First-principles data

With LDA, we obtain for CoNiSi4 (R-3m) a density of states within about 0.2 eV of the Fermi level of 0.178 states/eV per atom.

With PBE, we obtain for Ni2In-type MnCoGe(11-20) surface (4.1 Å slab) a density of states within about 0.2 eV of the Fermi level of 0.823 states/eV per atom, a spin polarisation near the Fermi level of -17.28 % and a largest spin moment on one atom of 2.971 μB.

Calculations on Ru2ZnGe(110) surface (P4/mmm) (6.3 Å slab) with PBEsol yield a density of states within about 0.2 eV of the Fermi level of 1.220 states/eV per atom.

With PBEsol, we obtain for fcc Sn(111) surface (13.7 Å slab) a density of states within about 0.2 eV of the Fermi level of 0.518 states/eV per atom.